Zr2CrZn in P4/mmm by r2SCAN -> absorptive part of the interband relative permittivity at 0.5 eV 32, absorptive part of the interband relative permittivity at 0.75 eV 36, absorptive part of the interband relative permittivity at 1 eV 30, absorptive part of the interband relative permittivity at 1.25 eV 29, absorptive part of the interband relative permittivity at 1.5 eV 25, absorptive part of the interband relative permittivity at 2 eV 22
Sc2Ru5GaSi2 in P4/mbm by r2SCAN -> absorptive part of the interband relative permittivity at 3 eV 19, absorptive part of the interband relative permittivity at 5 eV 9.6
IrO2 in P42/mnm by r2SCAN -> absorptive part of the interband relative permittivity at 3 eV 1.9, absorptive part of the interband relative permittivity at 5 eV 4.8
LaPdSn2 in Cmcm by r2SCAN -> absorptive part of the interband relative permittivity at 0.5 eV 40, absorptive part of the interband relative permittivity at 0.75 eV 26, absorptive part of the interband relative permittivity at 1 eV 22, absorptive part of the interband relative permittivity at 1.25 eV 20, absorptive part of the interband relative permittivity at 1.5 eV 20, absorptive part of the interband relative permittivity at 2 eV 16
Y2Ni4CuP3 in P-4m2 by r2SCAN -> absorptive part of the interband relative permittivity at 3 eV 11, absorptive part of the interband relative permittivity at 5 eV 8.9
MnPdAu2 in I-4m2 by r2SCAN -> absorptive part of the interband relative permittivity at 0.5 eV 32, absorptive part of the interband relative permittivity at 0.75 eV 18, absorptive part of the interband relative permittivity at 1 eV 17, absorptive part of the interband relative permittivity at 1.25 eV 14, absorptive part of the interband relative permittivity at 1.5 eV 18, absorptive part of the interband relative permittivity at 2 eV 16
Tm3Sb in P42/n by r²SCAN+rVV10 -> absorptive part of the interband relative permittivity at 3 eV 9.5, absorptive part of the interband relative permittivity at 5 eV 7.4
W2Co21B6 in Fm-3m by r2SCAN -> absorptive part of the interband relative permittivity at 3 eV 19, absorptive part of the interband relative permittivity at 5 eV 9.1
Ti3TaN in Pm-3m by r2SCAN -> absorptive part of the interband relative permittivity at 3 eV 18, absorptive part of the interband relative permittivity at 5 eV 8.0
Ti4N in Pm-3m by r2SCAN -> absorptive part of the interband relative permittivity at 3 eV 17, absorptive part of the interband relative permittivity at 5 eV 5.8
Ni6RhIr in P-6m2 by r2SCAN -> absorptive part of the interband relative permittivity at 0.5 eV 93, absorptive part of the interband relative permittivity at 0.75 eV 56, absorptive part of the interband relative permittivity at 1 eV 49, absorptive part of the interband relative permittivity at 1.25 eV 51, absorptive part of the interband relative permittivity at 1.5 eV 44, absorptive part of the interband relative permittivity at 2 eV 27
TbFe4Al8 in I4/mmm by r2SCAN -> absorptive part of the interband relative permittivity at 0.5 eV 57, absorptive part of the interband relative permittivity at 0.75 eV 37, absorptive part of the interband relative permittivity at 1 eV 32, absorptive part of the interband relative permittivity at 1.25 eV 27, absorptive part of the interband relative permittivity at 1.5 eV 22, absorptive part of the interband relative permittivity at 2 eV 17